DFT results

SrGeMoO6 [P312]
functional: rVV10
hole effective mass (harmonic mean over directions): 2.410 m_e

K2Na2PBr [No. 99]
functional: GGA-PBE
remark: doubtful: the gap is so narrow that the bands may be inverted
hole effective mass (harmonic mean over directions): 0.301 m_e

Sc3InN4 [No. 12], uniaxial [001] strain of -1.5%
functional: GGA-PBE
hole effective mass (harmonic mean over directions): 0.533 m_e
strain energy Es: 2.839 meV per atom
uniaxial stress (tension positive): -5.099 GPa

SnPO3 [C2/m]
functional: rev-vdW-DF2
hole effective mass (harmonic mean over directions): 1.316 m_e

RbLuTi2O6 [No. 38]
functional: r²SCAN
hole effective mass (harmonic mean over directions): 1.508 m_e

Ag3VO4 [C2/c], +3% biaxial strain in the (001) plane, other dimensions held
functional: GGA-PBEsol
hole effective mass (harmonic mean over directions): 1.185 m_e
strain energy Es: 7.327 meV per atom
avg. in-plane stress (+ = tension): 2.808 GPa

HfSiC2 [P3m1]
functional: r²SCAN
hole effective mass (harmonic mean over directions): 1.066 m_e

Ga4TeSeS2 [No. 156], (0001) plane strained biaxially by +1.6%, remaining dimensions unchanged
functional: vdW-DF2
remark: doubtful: the gap is so narrow that the bands may be inverted
hole effective mass (harmonic mean over directions): 0.243 m_e